DFT results

vdW-DF-C09 gives Cu1 Pb5 Y1 in No. 123 an atomic volume of 27.0 Å^3/atom.